When trigonal MgCdNF (#156) (at a pressure of 1.5 GPa) is calculated with MACE-MPA-0 (machine-learned potential) (remark: without LO-TO splitting), the ω$_{max}$(Γ) is 545 cm^-1. When magnetite (Fe3O4) (Fd-3m) (at 2 GPa) is calculated with PBE, the near-Fermi-level density of states (DOS, window half-width ≈ 0.4 eV) is 0.444 states/eV per atom, the spin polarization near the Fermi level is -75.67 % and the max. atomic spin moment m$_s$ is 3.356 μB. As measured, Fe3O4 (Fd-3m) at ambient pressure has an ordered moment of 3.82 μB (single crystal, for Fe, 298 K, A (tetrahedral) site, 1.2% Ti, room temperature uncertain). When trigonal MgCd$_3$O$_4$ (#156) is calculated with MACE-MPA-0 (machine-learned potential), the K$_0$ is 91 GPa. When triclinic CoCu$_4$ (#2) is calculated with PBEsol, the formation energy is 0.13 eV/atom. When cubic Mg$_3$CdO$_4$ (#221) is calculated with WC, the cell volume per atom is 10.8 A^3/atom. We ran PBEsol on Zr2Se3Te (P-3m1) and found that its near-Fermi-level density of states (DOS, window half-width ≈ 0.4 eV) is 0.237 states/eV per atom. We ran PBEsol on orthorhombic Ta$_2$NbC$_3$ (#71) and found that its cell volume per atom is 11.0 A^3/atom. We ran r2SCAN+rVV10 on hexagonal NbMoS$_4$ (#187) and found that its near-Fermi-level density of states (DOS, window half-width ≈ 0.2 eV) is 0.410 states/eV per atom. We ran PBEsol on Mg2ZnO3 (Pmmm) (at 3 GPa) and found that its static dielectric constant ε$_0$ is 12.9. We ran LDA on tetragonal TiNiSi$_2$ (#123) (+1.6% axial strain in the [001] direction) and found that its cell volume per atom is 12.3 A^3/atom. When YAl2BN4 (P3m1) is calculated with LDA (remark: doubtful: it includes the strain energy of another functional's geometry), the formation energy is -1.23 eV/atom. We ran PBE on CrSi2 (Fm-3m) and found that its net magnetization is 0.89 μB per atom.